Simulation summary

According to DFT (r2SCAN), antiperovskite Sc3InN has a B0 of 113 GPa.

According to hybrid DFT (HSE06), Ba2BeBiN (space group P42/m, no. 84) has a computed minimum direct band gap of 0.65 eV.

At the DFT (r2SCAN) level, KCr5S8 (space group C2/m) shows a total magnetic moment per atom of 0.0 Bohr magnetons per atom.

At the DFT (PBE) level, CuCdF4 (space group R-3, no. 148) shows a total magnetic moment per atom of 0.2 Bohr magnetons per atom.

According to DFT (r2SCAN), Ba2UZrO6 (space group Fm-3m, no. 225) has an atomic volume of 16 A^3/atom.

According to DFT (PBE), HoNiSb (space group F-43m) has a mass density of 9.03 g/cm^3 and an energy above the lowest-energy combination of other phases of -129 meV/atom.

At the DFT (r2SCAN) level, K2AuAs (space group Cmcm) shows a formation energy per atom of -0.6 eV/atom.

According to DFT (r2SCAN), CsAgF4 (space group I4/mcm) has an atomic volume of 21 A^3/atom.

According to DFT (r2SCAN), LiZn2InSe4 (space group I-42m, no. 121) has a mass density of 4.86 g/cm^3, an energy above the lowest-energy combination of other phases of 8 meV/atom and a cohesive energy (E_coh) of 3.07 eV/atom.

At the r2SCAN+U level, NaCo2F6 (space group P1, no. 1) shows a largest atomic magnetic moment of 3.11 μB, a magnetization of 0.10 T and an E(lowest non-FM order) − E(FM) of -88 meV per magnetic atom.

At the HSEsol level, CsAlTeS (space group P-1, no. 2) shows an atomic volume of 36 A^3/atom.

According to DFT (r2SCAN), FeCrO2(OH)2 (space group P21/c) has a mass density of 4.57 g/cm^3, an energy above the lowest-energy combination of other phases of 24 meV/atom and a cohesive energy (E_coh) of 4.69 eV/atom.

At the hybrid DFT (HSE06) level, KLuCl4 (space group P2/c, no. 13) shows a computed minimum direct band gap of 6.80 eV.

At the DFT (r2SCAN) level, BaNiH3 (space group Pm-3m) shows an elastic shear modulus of 37 GPa and a tensile modulus of 96 GPa.

According to r2SCAN+D4, SbBr4Cl (space group P-1, no. 2) has a formation energy per atom of -0.5 eV/atom.

According to DFT (r2SCAN), Ba(CN)2 (space group R-3m, no. 166) has a mass density of 2.99 g/cm^3, an energy above the lowest-energy combination of other phases of 314 meV/atom and a cohesive energy (E_coh) of 5.81 eV/atom.

According to HSE06 with spin-orbit coupling, LiCaAgC4 (space group P1) has a difference between the direct and fundamental band gaps (HSE06+SOC) of 0.18 eV and a SOC-induced band gap narrowing (HSE06) of 0.06 eV.

According to DFT (r2SCAN), Bi4Co3MnO12 (space group P4mm, no. 99) has an atomic volume of 13 A^3/atom.

According to DFT (r2SCAN), CaFeO3 (space group Im-3, no. 204) has a computed bandgap of 0.0 eV.

At the DFT (r2SCAN) level, Ba2CaWO6 (space group I4/m) shows a total magnetic moment per atom of 0.0 Bohr magnetons per atom.

At the DFT (r2SCAN) level, Sc2CrBe3 (space group P63/mmc, no. 194) shows a mass density of 3.29 g/cm^3, an energy above the lowest-energy combination of other phases of 176 meV/atom, a cohesive energy (E_coh) of 3.82 eV/atom and an electronic density of states at the Fermi level N(EF) of 0.54 per eV per atom.

At the DFT (r2SCAN) level, La5Rh3In2 (space group I213, no. 199) shows an atomic volume of 27 A^3/atom.

At the r2SCAN+D4 level, GeSiH6 (space group R3m, no. 160) shows a mass density of 1.68 g/cm^3 and an energy above the lowest-energy combination of other phases of 68 meV/atom.

According to DFT (r2SCAN), In3S5 (space group C2, no. 5) has a formation energy per atom of -0.6 eV/atom.

According to DFT (PBEsol), RbCN (space group R3m) has a mass density of 2.92 g/cm^3. When RbCN (cubic, Fm-3m) is measured, the density is 2.3 g/cm³ (298 K).

According to DFT (r2SCAN), Mn3Ni4Sn (space group I4/mmm, no. 139) has a computed bandgap of 0.0 eV.

At the DFT (r2SCAN) level, CrFeNi2 (space group P42/mmc, no. 131) shows a formation energy per atom of 0.0 eV/atom.

At the DFT (PBEsol) level, Na9Ba4O (space group R3, no. 146) shows an atomic volume of 42 A^3/atom.

At the r2SCAN+rVV10 level, BaBiTeS2 (space group Cmce) shows an atomic volume of 30 A^3/atom.

According to DFT (r2SCAN), CaLaCuS3 (space group Pmmn, no. 59) has a mass density of 4.25 g/cm^3, an energy above the lowest-energy combination of other phases of 57 meV/atom and a cohesive energy (E_coh) of 5.02 eV/atom.

According to r2SCAN+rVV10, K2IBr (space group Fm-3m, no. 225) has a total magnetic moment per atom of 0.0 Bohr magnetons per atom.

At the DFT (PBE) level, MnPtAu2 (space group I4/mmm, no. 139) shows a total magnetic moment per atom of 1.1 Bohr magnetons per atom.